Simulation summary

At the HSE12s level, the (0 1 0) facet of InGaNAs (Cm) (film 5.5 angstroms in thickness) (remark: doubtful: this k-mesh is coarse for a metal) shows an electron affinity of 4.11 eV.
According to DFT-HSE06, PtNiCuAl intermetallic (Pmmm) has a density of states within about 0.4 eV of the Fermi level of 0.223 states/eV per atom.
At the DFT-r2SCAN level, the (10-11) facet of Al (R-3m) (film 12.2 angstroms in thickness) shows a density of states within about 0.2 eV of the Fermi level of 0.409 states/eV per atom.
According to DFT (LDA), Cu6AuSn intermetallic (P-6m2) (remark: doubtful: it includes the strain energy of another functional's geometry) has a formation energy of 0.02 eV/atom.
At the BEEF-vdW level, a gallium substitutional on indium in Np2Pd2In intermetallic (P4/mbm) (1/6 substitution) (remark: not the ground state; doubtful: it includes the strain energy of another functional's geometry) shows a substitution energy of -0.57 eV.
At the r2SCAN+SOC level, PtCu2Al (C2/m) shows a density of states within about 0.4 eV of the Fermi level of 0.297 states/eV per atom.
At the DFT-HSE06 level, the (100) surface of BaGa2Ge2 (I4/mmm) (13.4 Å film) shows a work function of 3.83 eV.
At the LDA+U level, a 2D sheet of nickel tantalum fluoride (NiTa2F12) (P-1) (1 layer thick) shows an electron affinity of 5.10 eV.
According to vdW-DF2, a 2D sheet of PtS2Cl2 (C2/m) (2-layer-thick film) has an electron affinity of 6.34 eV.
At the DFT-r2SCAN level, TaNb2W6Al3 intermetallic (Immm) shows a formation energy of 0.13 eV/atom.
According to vdW-DF-cx, a 2D sheet of indium gallium sulfide (InGaS2) (P6_3mc) (2-layer-thick film) (remark: doubtful) has an ionization potential of 6.23 eV.
According to r2SCAN+SOC, Ni3Sn intermetallic (I4/mmm) has a density of states within about 0.4 eV of the Fermi level of 0.892 states/eV per atom.
At the DFT-PBEsol level, the (0001) facet of Co (R-3m) (film 14.7 angstroms in thickness) (remark: doubtful) shows a spin polarisation near the Fermi level of -69.96 %.
According to PET-OMat-S (machine-learned potential), ScVAu4 intermetallic (P4/mmm) has a lowest optical phonon at the zone centre (negative if imaginary) of 61.82 cm⁻¹.
At the DFT-HSE06 level, the (1 0 0) facet of Fr2HgF2Cl2 (I4/mmm) (film 12.4 angstroms in thickness) shows a theoretical band gap of 3.54 eV.
At the AM05 level, a neutral As vacancy in CuIn3As2Se2 (P-4m2) (32-atom cell, from the pure elements) (remark: doubtful: it includes the strain energy of another functional's geometry) shows a formation energy of 2.22 eV.
According to PET-MAD-S 1.6 (machine-learned potential), titanium niobium germanide (TiNb5Ge2) (Amm2) has a transverse speed of sound in a polycrystal of 1.905 km/s and an elastic Debye temperature of 250.3 K.
According to DFT-r2SCAN, the (1 1 0) facet of Sc2IrCo intermetallic (Fm-3m) (film 11.1 angstroms in thickness) has a theoretical band gap of 0.00 eV.
According to DFT-PBEsol, barium indium bismuth antimonide (Ba3In2Bi3Sb) (Cm) has a density of states within about 0.4 eV of the Fermi level of 0.302 states/eV per atom and an energy of mixing from Ba3In2Bi4 and Ba3In2Sb4 in the C2/m structure of 0.594 meV/atom.
At the DFT-PBEsol level, Nb5Ir4Rh intermetallic (P4/mmm) shows a density of states within about 0.4 eV of the Fermi level of 0.805 states/eV per atom.
According to DFT-HSE06, an antimony substitutional on selenium in Ge4SeTe3 (Pm) (1/4 substitution) (remark: doubtful: it includes the strain energy of another functional's geometry) has a substitution energy of 0.97 eV.
According to DFT-r2SCAN, Hf3Zr9Mo3C13F2 (P1) (far pair) has a shortest distance between the two F atoms of 5.740 Å.
At the SG4 level, a neutral tin-on-zirconium antisite defect in hafnium zirconium tin nitride (HfZrSnN) (P-6m2) (32-atom simulation cell, with respect to the elemental phases) (remark: doubtful: it includes the strain energy of another functional's geometry) shows a formation energy of 3.76 eV.
At the HISS level, a neutral iron-on-aluminum antisite defect in iron aluminum silicide (FeAlSi) (I4mm) (periodic cell with 27 atoms) shows a density of states within about 0.4 eV of the Fermi level of 0.144 states/eV per atom, a spin polarisation near the Fermi level of -17.83 %, a net spin moment of the cell of 10.04 μB and a largest spin moment on one atom of 2.425 μB.